hexagonal Ti$_3$Ni$_{13}$ in #187 | WC | D(E) averaged from about 0.4 eV below to about 0.4 eV above E$_F$ 1.094 states/eV per atom | spin polarisation in the vicinity of the Fermi level -18.60 % | largest atomic spin magnetic moment 0.540 μ_B
Ti5MnRh6 in P2/m | LDA | D(E) averaged from about 0.4 eV below to about 0.4 eV above E$_F$ 0.989 states/eV per atom | spin polarisation in the vicinity of the Fermi level -10.82 % | largest atomic spin magnetic moment 3.482 μ_B